Simulation summary

LaZnGa4 [P6/mmm]
functional: DFT (r2SCAN)
DOS at EF: 0.32 per eV per atom

cubic TiTaV4 [F-43m]
functional: DFT (r2SCAN)
DOS at EF: 1.81 per eV per atom

MgMn2B6 [Immm]
functional: DFT (r2SCAN)
DOS at EF: 0.29 per eV per atom

monoclinic CoAuTe4 [C2/m]
functional: r2SCAN+rVV10
DOS at EF: 0.35 per eV per atom

La2AgSe [Cmcm]
functional: r2SCAN+rVV10
DOS at EF: 0.67 per eV per atom

monoclinic NiPt3B2 [Pm]
functional: DFT (r2SCAN)
DOS at EF: 0.26 per eV per atom

orthorhombic Ba2Pt8P [Amm2]
functional: DFT (r2SCAN)
DOS at EF: 0.38 per eV per atom

tetragonal LaMgAgSn2 [I-4m2]
functional: DFT (r2SCAN)
DOS at EF: 0.64 per eV per atom

MnFe4Ru [F-43m]
functional: DFT (r2SCAN)
DOS at EF: 0.75 per eV per atom

orthorhombic PrPd2Al [Pnma]
functional: DFT (r2SCAN)
DOS at EF: 0.48 per eV per atom

monoclinic MgSn [C2/m]
functional: DFT (r2SCAN)
DOS at EF: 0.37 per eV per atom

orthorhombic LaCuZn2Al [Imm2]
functional: DFT (r2SCAN)
DOS at EF: 0.63 per eV per atom